Compound; Space group; Case; Method; Remark; Result; experimental value
Y3Sc2; C2/c; (001) surface, 12.4 Å film; LDA; -; average DOS within approximately ±0.2 eV of the Fermi level 2.050 states/eV per atom; -
Sc5Ge3; Fmmm; neutral Sc vacancy (11-fold site), 32-atom cell; r2SCAN; -; "mean outward displacement of first-shell atoms from the defect site -0.043 angstrom; greatest distance moved by any host atom 0.285 angstrom"; -
Y3NiAl3; P-1, triclinic; point defect V_Al⁰ (next to 2 Al and 3 Ni), 28-atom supercell; PBEsol; doubtful: it relaxed to a cell whose proportions differ from the given one's by over 8%; average DOS within approximately ±0.4 eV of the Fermi level 0.848 states/eV per atom; -
Ge5Si; P-62m; -; HSEsol; -; calculated band gap 0.6 eV; -
GaAl3As4; R3m; neutral Ga vacancy (site 2 of 2), 48-atom cell; HSE06; -; "calculated widest band gap in the vicinity of the Fermi level 0.786 eV; calculated energy separation between the highest filled and lowest empty states 0.000 eV"; undoped Ga0.25Al0.75As (alloy, F-43m): band gap 2.0 eV (300 K, indirect, Schottky barrier photoresponse)
Np4SO3; Pm-3m, cubic; point defect Se_S, sublattice concentration 1/4; HSE06; -; "M_tot per cell 66.69 μB; max. atomic spin moment m_s 3.543 μB"; -
CsNaSe; P4/nmm; Cd substituting for Na, 1 in 8; PET-OMat-S (machine-learned potential); -; substitutional energy 1.6 eV; -
MnNi2Zn(110) slab; Fm-3m, cubic; 4.0 Å thick film; HSE06; doubtful: it includes the strain energy of another functional's geometry; surface energy γ 1.6 J/m²; -
La5NiTe2(010) slab; Pbam, orthorhombic; 18.8 Å thick film; PET-OMat-S (machine-learned potential); -; surface energy γ 0.6 J/m²; -
Sc6RuCo; I4/mmm, tetragonal; point defect V_Sc⁰ (4-fold site), 32-atom simulation cell, with respect to the elemental phases; vdW-DF2; doubtful: it includes the strain energy of another functional's geometry; ΔE_f 1.6 eV; -
WCo; R-3m, rhombohedral; -; r2SCAN+rVV10; -; net magnetization 0.8 μB/atom; -
ordered Rb2S0.5Te0.5; R-3m, rhombohedral; -; PBEsol; -; "elastic modulus C44 7.41 GPa; ν_H 0.319; v_L (polycrystal) 2.700 km s⁻¹; v_t (polycrystal) 1.393 km s⁻¹; θ_D from elastic constants 132.0 K"; -
LaIn2BiSe4; P2/m, monoclinic; point defect V_In⁰ (site 2 of 2), 32-atom simulation cell, with respect to the elemental phases; HSE06; doubtful: it includes the strain energy of another functional's geometry; ΔE_f 0.7 eV; -
YHfSb; -; slab model of the (100) surface, ~8 Å thick, indexed on the ordered crystal's axes, outermost Y replaced by Sc; PBEsol; -; work function 3.9 eV; -
In5AlN4As2; P3m1, trigonal; point defect V_N⁰ (site 1 of 4), 36-atom simulation cell, with respect to the elemental phases; WC; doubtful: it includes the strain energy of another functional's geometry; ΔE_f 0.8 eV; -
Mo3B2; P4/mbm; Y substituting for Mo (12-fold site), 4.17% Y; r2SCAN; -; average DOS within approximately ±0.4 eV of the Fermi level 0.486 states/eV per atom; -
LaRh4Sn6(001) slab; I-42m, tetragonal; 4.8 Å thick film; r2SCAN; -; "mean nearest-neighbour distance 2.681 angstrom; film thickness measured between the outermost atomic centers 4.057 angstrom; minimum interatomic distance 2.629 angstrom"; -
ordered Mg0.5Cd0.5Se(010) slab; Cm, monoclinic; 10.6 Å thick film; PBEsol; -; VBM depth below vacuum 6.0 eV; -
TiS2I2; -; free-standing 2D crystal; HSE06; -; "calculated widest band gap in the vicinity of the Fermi level 1.778 eV; calculated energy separation between the highest filled and lowest empty states 1.778 eV"; -
ZnAl5S8; F-43m, cubic; point defect Cl_S (next to 3 Al and 1 Zn), sublattice concentration 1/32; HSE06; doubtful; average DOS within approximately ±0.4 eV of the Fermi level 0.140 states/eV per atom; -
In5Ga2P6As; R3m; neutral In vacancy (site 1 of 5), 42-atom cell; PBEsol; doubtful: the moment doesn't fit the electron count, so bands are partly filled on this k-mesh; "M_tot per cell 0.556 μB; max. atomic spin moment m_s 0.114 μB"; -
BaAgSbSe3(010) slab; P21/m, monoclinic; 4.2 Å thick film; HISS+SOC; -; calculated E_g (direct) 2.499 eV; -
CoNiW2P4(10-10) slab; P-3m1, trigonal; 8.6 Å thick film; HISS; -; calculated band gap 0.0 eV; -
Pb5SnS2Te4; Pm; Sb substituting for Pb (site 3 of 5), 1 in 10; PET-MAD-S 1.6 (machine-learned potential); -; substitutional energy 1.4 eV; -